{"formula": "Na3 Rh2 Se6 V1", "sg": "C2/m", "xc": "r²SCAN", "on-site magnetic moment m_V [μB]": 1.85}
{"formula": "Fe6 Ge1 Si1", "sg": "P4/mmm", "xc": "r²SCAN", "remark": "metallic, and in good metals electrons carry most of the heat", "electronic contribution to the thermal conductivity (WF law, PBEsol, 300 K) [W/m·K]": 25, "Pugh's ratio B/G": 2.22, "longitudinal speed of sound [km s⁻¹]": 6.00, "sound velocity v_T (shear mode) [km s⁻¹]": 3.18, "Debye sound velocity v_D [km s⁻¹]": 3.56, "T_Debye [K]": 463, "lower limit of lattice thermal conductivity [W/m·K]": 1.3}
{"formula": "C6H11Cl5OZr", "sg": "P-1", "xc": "r2SCAN+rVV10", "Zr-site V_zz [×10²¹ V/m²]": 2.21, "zirconium electric field gradient (EFG) asymmetry parameter": 0.76, "magnitude of the Zr quadrupole coupling constant [MHz]": 9.39, "maximum zirconium nuclear quadrupole resonance (NQR) frequency [MHz]": 2.58, "O-site V_zz [×10²¹ V/m²]": -14.1, "oxygen electric field gradient (EFG) asymmetry parameter": 0.32}
{"formula": "K2 Mn2 O9 Si3", "sg": "Pc", "xc": "r2SCAN+U", "calculated smallest valence-to-conduction band separation at the same k-point [eV]": 3.05}
{"formula": "La2 Pt3 Sc1 Sn4", "sg": "P-4m2", "xc": "r²SCAN", "average QTAIM charge of La [e]": 1.60, "average QTAIM charge of Sc [e]": 1.51, "average QTAIM charge of Pt [e]": -1.51, "average QTAIM charge of Sn [e]": -0.05}
{"formula": "Ga10 Pd1 Sr2", "sg": "I4/mmm", "xc": "r²SCAN", "Sr-site V_zz [×10²¹ V/m²]": 1.99, "strontium electric field gradient (EFG) asymmetry parameter": 0.00, "magnitude of the Sr quadrupole coupling constant [MHz]": 14.7, "maximum strontium nuclear quadrupole resonance (NQR) frequency [MHz]": 2.45, "Pd-site V_zz [×10²¹ V/m²]": 0.87, "palladium electric field gradient (EFG) asymmetry parameter": 0.00}
{"formula": "In3 Ir2 Ti1 Zr2", "sg": "Amm2", "xc": "r²SCAN", "Fermi-level DOS projected onto Zr 4d orbitals (per eV per Zr atom)": 0.32, "Fermi-level DOS projected onto Ti 3d orbitals (per eV per Ti atom)": 0.45, "Fermi-level DOS projected onto Ir 5d orbitals (per eV per Ir atom)": 0.29, "Fermi-level DOS projected onto In 5s orbitals (per eV per In atom)": 0.022, "Fermi-level DOS projected onto In 5p orbitals (per eV per In atom)": 0.13}
{"formula": "Ni2ZrSi", "sg": "P63/mmc", "xc": "r²SCAN", "magnitude of the Zr quadrupole coupling constant [MHz]": 20.8, "maximum zirconium nuclear quadrupole resonance (NQR) frequency [MHz]": 6.24, "Si-site V_zz [×10²¹ V/m²]": 4.03, "silicon electric field gradient (EFG) asymmetry parameter": 0.00}
{"formula": "Al2 C3 N6", "sg": "R-3c", "xc": "GW (G₀W₀@r2SCAN)", "calculated bandgap energy [eV]": 5.55}
{"formula": "Hf1 P5 Y4", "sg": "I4/mmm", "xc": "r²SCAN", "CIELAB lightness L*": 67, "a* value": -1, "b* coordinate in CIELAB colour space": 3, "CIELAB chroma C*": 3}
{"formula": "Al3 Ba2 Ca3 Ge4", "sg": "P-62m", "xc": "r²SCAN", "shear modulus μ [GPa]": 25.3, "E [GPa]": 63.5, "Poisson's ratio ν": 0.26, "theoretical density [g cm⁻³]": 3.85, "bulk modulus [GPa]": 43.2, "universal anisotropy index A^U": 0.54}
{"formula": "Al8 Mn4 Yb1", "sg": "I4/mmm", "xc": "r²SCAN", "per-atom electron population of the occupied Al(3p) states": 2.2, "aluminum 3p band centre (filled states only, Fermi level at zero) [eV]": -3.54}
{"formula": "La1 Pt5 Si2", "sg": "Immm", "xc": "r²SCAN", "La-site V_zz [×10²¹ V/m²]": 7.68, "lanthanum electric field gradient (EFG) asymmetry parameter": 0.56, "magnitude of the La quadrupole coupling constant [MHz]": 38.3, "maximum lanthanum nuclear quadrupole resonance (NQR) frequency [MHz]": 7.93, "Si-site V_zz [×10²¹ V/m²]": 3.69, "silicon electric field gradient (EFG) asymmetry parameter": 0.02}
{"formula": "Ba1 In4 Mg6", "sg": "P-6m2", "xc": "r²SCAN", "bare intraband plasma frequency ħω_p [eV]": 3.77, "lowest of the three principal unscreened plasma energies [eV]": 3.58, "lowest plasmon energy [eV]": 10.95, "plasmonic quality factor −ε_1/ε_2 at 633 nm": 0.40, "solar absorptance of an opaque sample [%]": 32, "luminous transmittance T_lum for a 10 nm thin film [%]": 14}
{"formula": "Al1 Cu4 Zr1", "sg": "P6/mmm", "xc": "r²SCAN", "CIELAB lightness L*": 74, "a* value": 11, "b* coordinate in CIELAB colour space": 1, "CIELAB chroma C*": 11}
{"formula": "CsTlMgBr4", "sg": "P21/m", "xc": "r2SCAN+rVV10", "hole effective mass at 7 degrees from the direction perpendicular to the bc plane [m₀]": 0.84, "m_h* (7° from c) [m₀]": 1.5, "m_h* (∥ b) [m₀]": 4.2}